compound, symmetry, system, theory, remark, result
Sc2Zr3Zn2, R3m, "(11-20) surface, 11.9 Å film", DFT-HSE06, -, average DOS within approximately ±0.2 eV of the Fermi level 0.684 states/eV per atom
(110) cubic Al1 Mo1 surface, Fd-3m, 6.5 Å slab, DFT-r2SCAN, -, average DOS within approximately ±0.2 eV of the Fermi level 0.656 states/eV per atom
(100) tetragonal Cu1 Ge2 Hf1 surface, P4/nmm, 7.5 Å slab, HISS+SOC, -, average DOS within approximately ±0.2 eV of the Fermi level 0.444 states/eV per atom
monoclinic Hf1 Se6 Ta1 Ti1, Cm, "two-dimensional (2D) nanosheet, number of layers: 2", HSE06+D3(BJ), -, average DOS within approximately ±0.2 eV of the Fermi level 0.288 states/eV per atom
Al1 Co2 Mn1, -, "(110) thin film, ≈10-Å-thick layer", DFT (LDA), -, average DOS within approximately ±0.2 eV of the Fermi level 1.006 states/eV per atom; degree of spin polarisation around EF 34.11 %; largest atomic spin magnetic moment 3.024 μB
(11-20) trigonal Ag1 Au1 In2 Ni1 surface, P3m1, 8.8 Å slab, optB86b-vdW, doubtful, average DOS within approximately ±0.2 eV of the Fermi level 0.528 states/eV per atom
(010) orthorhombic Ca2 Ga1 Si1 surface, Amm2, 6.6 Å slab, DFT-PBEsol, -, average DOS within approximately ±0.2 eV of the Fermi level 0.658 states/eV per atom
(100) monoclinic Ge4 Hf2 Mo3 surface, P2_1/c, 12.8 Å slab, DFT-PBEsol, -, average DOS within approximately ±0.2 eV of the Fermi level 0.688 states/eV per atom